DFT results

According to DFT-r2SCAN, cubic Sc2O3 (Ia-3) has a specific heat (300 K) of 0.693 J/g·K.
At the DFT-r2SCAN level, Ag3AsO4 (C2/c) shows a mean polar LO phonon energy of 29 meV.
According to HSE06 + SOC, n-type carriers in CsCl-type CdO has a S (300 K, doping 1e+18 cm⁻³) of 0 μV K⁻¹, a S (300 K, doping 1e+19 cm⁻³) of -5 μV K⁻¹ and a S (300 K, doping 1e+20 cm⁻³) of -16 μV K⁻¹.
At the DFT-r2SCAN level, NbTbBa2O6 (I4/m, no. 87) (at T = 300 K) shows a median phonon mean free path for heat conduction of 1.4 nm, a thermal-conductivity-weighted median phonon group velocity of 2.1 km s⁻¹ and a median τ_ph (heat carriers) of 0.66 ps.
At the DFT-r2SCAN level, grossite (Al4CaO7) (remark: without LO-TO splitting) shows a highest phonon wavenumber at q = 0 (without LO–TO splitting) of 967 1/cm.
According to r²SCAN + SOC, ordered Sr0.75Ca0.25Te (Cmmm, no. 65) has a 900 K intrinsic carrier concentration of 1e+15 cm⁻³.
At the HSE06 + SOC level, n-type carriers in Ga2BiOF7 (Imm2, no. 44) shows a maximum power factor per unit relaxation time (PF/τ) at 300 K of 14 ×10¹⁰ W/(m K² s), a maximum power factor per unit relaxation time (PF/τ) at 600 K of 28 ×10¹⁰ W/(m K² s) and a maximum power factor per unit relaxation time (PF/τ) at 900 K of 33 ×10¹⁰ W/(m K² s).
According to r²SCAN+rVV10, As2Se3 (Pnma, no. 62) has an As–Se nearest-neighbor distance of 2.39 Å.
At the DFT-r2SCAN level, MgZrWO6 (P42nm) (remark: without LO-TO splitting) shows a highest phonon wavenumber at q = 0 (without LO–TO splitting) of 877 1/cm.
At the r²SCAN+rVV10 level, CuK5Sb2 (R-3m, no. 166) shows a F_vib including zero-point energy at 50 K of 16 meV atom⁻¹, a F_vib including zero-point energy at 100 K of 8 meV atom⁻¹, a F_vib including zero-point energy at 200 K of -24 meV atom⁻¹, a F_vib including zero-point energy at 298 K of -68 meV atom⁻¹, a F_vib including zero-point energy at 600 K of -247 meV atom⁻¹ and a F_vib including zero-point energy at 1000 K of -545 meV atom⁻¹.
According to r²SCAN + SOC, Ag2CdSiSe2S2 (C2) (remark: The undoped crystal's own electrons and holes change the coefficient by 10 μV/K or more up to 10¹⁸ per cm³ at 900 K, and the second set's often at heavier doping and lower temperature too. Those values hang on the gap, and on giving electrons and holes the same relaxation time. r2SCAN usually makes a gap too narrow. HSE06 gives these bands a gap of 1.70 eV) has a Seebeck coefficient α at 600 K without doping of -654 μV K⁻¹ and a Seebeck coefficient α at 900 K without doping of -454 μV K⁻¹.
At the r²SCAN+U level, MnCO3 (P2/c, no. 13) shows a net magnetization of 0.00 μB/atom.